formula  theory  valence band offset ΔE_v (positive if lower in the substrate) [eV]  conduction band offset ΔE_c (positive if lower in the substrate) [eV]
monoclinic Ba3P14(011)/hexagonal WSe2(0001) stack  r²SCAN+rVV10 with HSE06 band edges  -0.431  0.589